Simulation summary

crystal; symmetry; method; remark; result
Zn3F2Br4; I4/mmm; PET-MAD-S 1.6 (machine-learned potential); -; "stiffness matrix element C44 8.84 GPa; maximum zone-centre vibrational frequency of the computational cell 533.5 cm⁻¹; Poisson's ratio (Hill) 0.335; longitudinal sound velocity vl (polycrystalline) 3.712 km s⁻¹; polycrystalline transverse sound velocity 1.851 km s⁻¹; Debye temperature (elastic) 213.8 K"
Pb3Cd2SeTe4; R-3m; MACE-MPA-0 (machine-learned potential); -; stiffness matrix element C44 17.92 GPa
MgSiN2; P3m1; r2SCAN+D3(BJ)-ATM; -; stiffness matrix element C44 64.68 GPa
WIr3O8; R-3; SevenNet-0 (machine-learned potential); -; "stiffness matrix element C44 89.43 GPa; Poisson's ratio (Hill) 0.374"
VCoSi; F-43m; DFT-LDA; -; stiffness matrix element C44 121.9 GPa
CoPtNi; P3m1; EAM (force field); -; stiffness matrix element C44 53.79 GPa
MnFe2; P-3m1; MEAM (force field); -; "stiffness matrix element C44 68.32 GPa; Poisson's ratio (Hill) 0.283; longitudinal sound velocity vl (polycrystalline) 5.778 km s⁻¹; polycrystalline transverse sound velocity 3.180 km s⁻¹; Debye temperature (elastic) 462.6 K"
Lu4Pt2CoNiSb4; R3m; MACE-MPA-0 (machine-learned potential); -; "stiffness matrix element C44 53.91 GPa; maximum zone-centre vibrational frequency of the computational cell 189.3 cm⁻¹"
Ga4Al4Sb7As; R3m; PET-MAD-S 1.6 (machine-learned potential); -; "stiffness matrix element C44 25.32 GPa; maximum zone-centre vibrational frequency of the computational cell 330.4 cm⁻¹; mixing energy relative to GaAlSb2 and GaAlAs2 in the R3m structure 7.854 meV per atom; Poisson's ratio (Hill) 0.268; calculated Vickers hardness (empirical relation) 4.331 GPa; longitudinal sound velocity vl (polycrystalline) 4.336 km s⁻¹"
Tl2VCS; P-6m2; PET-OMat-S (machine-learned potential); -; "stiffness matrix element C44 15.61 GPa; Poisson's ratio (Hill) 0.321"
V2CrTa3C6; P-6; PET-OMat-S (machine-learned potential); -; "stiffness matrix element C44 127.1 GPa; maximum zone-centre vibrational frequency of the computational cell 770.5 cm⁻¹; mixing energy relative to VTaC2 and CrTaC2 in the P-6 structure -25.37 meV per atom; Poisson's ratio (Hill) 0.329; longitudinal sound velocity vl (polycrystalline) 6.441 km s⁻¹; polycrystalline transverse sound velocity 3.255 km s⁻¹"
ordered In0.8Ga0.2P0.2As0.8; I-4m2; DFT (PBEsol); doubtful; "stiffness matrix element C44 37.96 GPa; Poisson's ratio (Hill) 0.294; calculated Vickers hardness (empirical relation) 4.318 GPa; longitudinal sound velocity vl (polycrystalline) 4.265 km s⁻¹; polycrystalline transverse sound velocity 2.305 km s⁻¹; Debye temperature (elastic) 256.8 K"